Simulation summary

Task: estimate the HSE06-D3(BJ)//r²SCAN+rVV10 with a ωB97M-V cluster correction result for the etch step (*O)2Si(CH3)2 + HF(g) + H2O(g) → (*O)SiF(CH3)2 + *OH + H2O(g) (HF breaking the Si-O back bond, with H2O as the proton's relay) on amorphous SiO2 with a surface Si-CH3 density of 4.1 nm⁻² (at the Si that starts bonded to O at 1.64, O at 1.65, C at 1.84 and C at 1.85 Å, whose 1.65 Å bond breaks, 1.45 nm² cell) (remark: r2SCAN+rVV10 missed its lab check on barriers; may include the release of crowding strain; one patch of a glass that a learned potential made; one site of one small amorphous model).
Answer: energy of the transition state with respect to the infinitely separated reactants 0.37 eV and reverse barrier height measured from the adsorbed product state 1.19 eV